Calculated properties

Crystal; Symmetry; System; Functional; Remark; Result
Ca5Ga2Al; Fmmm; In substituting for Ga, 1 in 8; PBEsol; -; density of electronic states g(E) within roughly 0.4 eV on either side of the Fermi level 0.875 states/eV per atom
tetragonal AlIn2Zr; I4/mmm; Zn_Al, 1-in-9 replacement; r2SCAN+SOC; -; density of electronic states g(E) within roughly 0.4 eV on either side of the Fermi level 0.357 states/eV per atom
Zr2InN; P63/mmc; P substituting for N, 1 in 8; HSE06; -; density of electronic states g(E) within roughly 0.4 eV on either side of the Fermi level 0.335 states/eV per atom
Ca3Ag2Ge4; C2/m; -; GAM; doubtful: the result may owe much to the strain of another method's geometry; density of electronic states g(E) within roughly 0.4 eV on either side of the Fermi level 0.394 states/eV per atom
monoclinic Al2ZnBa2; C2/m; -; LDA; -; density of electronic states g(E) within roughly 0.4 eV on either side of the Fermi level 0.777 states/eV per atom
monoclinic WTaS3Se; Cm; -; rev-vdW-DF2; -; density of electronic states g(E) within roughly 0.4 eV on either side of the Fermi level 0.493 states/eV per atom
Ca2RuZn3; R-3m; neutral Ca-on-Ru antisite, 24-atom cell; r2SCAN; -; density of electronic states g(E) within roughly 0.4 eV on either side of the Fermi level 0.529 states/eV per atom
hexagonal Rh6LaGe3As; P-6m2; Zn_Ge, 1-in-9 replacement; HSEsol; -; density of electronic states g(E) within roughly 0.4 eV on either side of the Fermi level 0.273 states/eV per atom
orthorhombic Bi4InAg3Sr2; C222; -; r2SCAN; -; density of electronic states g(E) within roughly 0.4 eV on either side of the Fermi level 0.258 states/eV per atom
Ba3AlO5; I4/mcm; Zn substituting for Al, 1 in 8; vdW-DF2; -; density of electronic states g(E) within roughly 0.4 eV on either side of the Fermi level 0.984 states/eV per atom
orthorhombic Pb3Sn4InCo4; Amm2; -; PBEsol; -; "density of electronic states g(E) within roughly 0.4 eV on either side of the Fermi level 0.736 states/eV per atom; maximum phonon frequency at Γ (simulation cell) 207.4 cm^-1; ΔH_mix relative to CoInSn (P4/mbm) and CoSnPb (P4/mbm) -0.539 meV per atom"
Cu3Au-type InPt3; -; Au_In, 1-in-8 replacement; HISS; -; density of electronic states g(E) within roughly 0.4 eV on either side of the Fermi level 0.574 states/eV per atom
rhombohedral Zr5P2S4; R-3m; C_P, 1-in-6 replacement; rVV10; -; density of electronic states g(E) within roughly 0.4 eV on either side of the Fermi level 0.395 states/eV per atom
Ti4ZnN3; P63/mmc; Al substituting for Zn, 25% Al; r2SCAN-L; -; density of electronic states g(E) within roughly 0.4 eV on either side of the Fermi level 0.432 states/eV per atom
trigonal Nb2Ta4C3; P31m; -; r2SCAN+SOC; -; density of electronic states g(E) within roughly 0.4 eV on either side of the Fermi level 0.261 states/eV per atom
rhombohedral Bi4La8SbTe3; R-3m; -; HSE06; -; density of electronic states g(E) within roughly 0.4 eV on either side of the Fermi level 0.328 states/eV per atom
monoclinic CoFe5Ge6; P2/m; neutral V_Ge (next to 2 Co and 4 Fe), 24 atoms per supercell; HISS; -; "density of electronic states g(E) within roughly 0.4 eV on either side of the Fermi level 0.278 states/eV per atom; spin polarization around the Fermi energy 8.06 %; total magnetization of the cell 29.92 Bohr magnetons; largest atomic spin magnetic moment 2.962 Bohr magnetons"
rhombohedral ZrHfCS; R3m; neutral Zr_Hf, 28 atoms per supercell; r2SCAN; doubtful; density of electronic states g(E) within roughly 0.4 eV on either side of the Fermi level 0.168 states/eV per atom
trigonal V2Nb3C2N3; P3m1; -; r2SCAN; -; density of electronic states g(E) within roughly 0.4 eV on either side of the Fermi level 0.505 states/eV per atom
orthorhombic Sn5Ag; Fmmm; neutral V_Ag, 24 atoms per supercell; BEEF-vdW; -; density of electronic states g(E) within roughly 0.4 eV on either side of the Fermi level 0.465 states/eV per atom
tetragonal In3CuAu12; P4/mmm; neutral Cu_In (site 1 of 2), 32 atoms per supercell; r2SCAN; -; density of electronic states g(E) within roughly 0.4 eV on either side of the Fermi level 0.309 states/eV per atom
hexagonal AlZnMg6; P-6m2; Hg_Al, 1-in-6 replacement; r2SCAN; -; density of electronic states g(E) within roughly 0.4 eV on either side of the Fermi level 0.332 states/eV per atom
trigonal TaZrSe2Te2; P-3m1; neutral Ta_Te, 24 atoms per supercell; rev-vdW-DF2; -; density of electronic states g(E) within roughly 0.4 eV on either side of the Fermi level 0.475 states/eV per atom
hexagonal MoN; P6_3/mmc; Ga_Mo (site 1 of 2), 1-in-16 replacement; r2SCAN+SOC; -; density of electronic states g(E) within roughly 0.4 eV on either side of the Fermi level 0.368 states/eV per atom
monoclinic PtSn3S5Te3; Cm; neutral O_i, 24 atoms per supercell; HSE06+D3(BJ); -; density of electronic states g(E) within roughly 0.4 eV on either side of the Fermi level 0.102 states/eV per atom
cubic RuMoTaTi; F-43m; -; PBEsol+SOC; -; density of electronic states g(E) within roughly 0.4 eV on either side of the Fermi level 0.657 states/eV per atom
orthorhombic ZnLa3O; Imma; neutral V_La (13-fold site), 30 atoms per supercell; TM; doubtful: a label or description may not fit the structure that was computed; density of electronic states g(E) within roughly 0.4 eV on either side of the Fermi level 0.804 states/eV per atom
monoclinic PdCo3Ti4; C2/m; -; r2SCAN; -; "density of electronic states g(E) within roughly 0.4 eV on either side of the Fermi level 0.849 states/eV per atom; spin polarization around the Fermi energy 13.05 %; largest atomic spin magnetic moment 1.529 Bohr magnetons"
rhombohedral MoNbTi6C4; R3m; Pb_Ti (site 1 of 2), 1-in-12 replacement; PBEsol; -; density of electronic states g(E) within roughly 0.4 eV on either side of the Fermi level 0.703 states/eV per atom
monoclinic Al4Ir3; C2/m; -; BEEF-vdW; -; density of electronic states g(E) within roughly 0.4 eV on either side of the Fermi level 0.402 states/eV per atom
A15 PtV3; Pm-3n; Bi_V, 1-in-24 replacement; optB88-vdW; -; density of electronic states g(E) within roughly 0.4 eV on either side of the Fermi level 1.201 states/eV per atom
Y2PTe; R3m; S substituting for P, 14.3% S; HSE06; -; density of electronic states g(E) within roughly 0.4 eV on either side of the Fermi level 0.375 states/eV per atom